Calculated properties

We ran GGA-PBE on rock-salt SiC (Fm-3m) and found that its N(E) within ~0.2 eV of EF is 0.150 states/eV per atom, its total-energy difference E − E_R3m is 742.6 meV/atom and its mean Fermi velocity ⟨vF⟩ is 4.850 10⁵ m/s.
When a sheet of WMoS2Se2 (+2.25% biaxial strain in its plane) is calculated with GGA-PBEsol, the average nearest-neighbor distance ⟨dNN⟩ is 2.449 Å, the vertical distance between the top and bottom atoms is 3.310 Å, the shortest bond length from W to its first coordination sphere is 2.415 Å and the longest W–X distance (X = first-shell neighbor) is 2.535 Å.
When Cs2HfS3 (P2_1/m) (-2.25% uniaxial strain along [001]) is calculated with GGA-PBEsol, the longest Hf–X distance (X = first-shell neighbor) is 2.688 Å and the mean transverse strain ε_trans is 0.614 %.
We ran GFN1-xTB (tight binding) on ordered Sn0.3Ge0.4Si0.3 (Cm) (-2% biaxial strain in the (001) plane) and found that its average volume per atom is 24.9 Å³/atom.
We ran LDA on KAg2Cl3 (Immm) (on the lattice of KNa2Cl3) and found that its calculated min. direct gap is 1.680 eV.
We ran r²SCAN on Ga3PSb2 (I-4m2) (remark: doubtful: it includes the strain energy of another functional's geometry) and found that its ΔHf is -0.26 eV per atom.
When FeLa2BiO6 (R-3) (-1.6% uniaxial strain along [1-100]) is calculated with r²SCAN, the average volume per atom is 14.4 Å³/atom.
When HfSn3Se8 (P-4m2) is calculated with r²SCAN, the N(E) within ~0.4 eV of EF is 0.194 states/eV per atom.
We ran GGA-PBEsol on InGaO3 (R-3) (remark: doubtful) and found that its directionally averaged hole effective mass (harmonic mean) is 1.780 m_0.
We ran PET-OMAD-S+D3(BJ) (machine-learned potential) on InGaAl2N4 (P-42m) (remark: without LO-TO splitting) and found that its highest-frequency Γ mode without LO–TO splitting is 684 1/cm.
We ran rSCAN on Sn2CuO3 (Cmm2) and found that its N(E) within ~0.4 eV of EF is 0.239 states/eV per atom.
We ran GGA-PBEsol on Ba2TiZrO6 (P4/mmm) (at 12 GPa) and found that its relative volume change is -6.018 %.
When TaNbRu2 (P4/mmm) is calculated with AM05, the average volume per atom is 15.5 Å³/atom.
We ran LAK on Ti6CN5 (P2/m) (+1.5% uniaxial strain along [010]) (remark: doubtful: the average over energy may be far from the value at the Fermi level itself, and can even change the other way) and found that its N(E) within ~0.4 eV of EF is 0.382 states/eV per atom.
We ran GGA-PBE on CsZr2P2 (I4/mmm) and found that its average volume per atom is 31.2 Å³/atom.
When Co6HfZr2Si6 (C2/m) (+0.75% uniaxial strain along [100]) is calculated with GGA-PBE, the unit cell dimension a is 10.42 Å, the cell parameter along the b axis is 3.729 Å, the cell parameter along the c axis is 11.20 Å, the D_calc is 7.230 g/cm^3, the average nearest-neighbor distance ⟨dNN⟩ is 2.368 Å and the shortest bond length from Si to its first coordination sphere is 2.236 Å.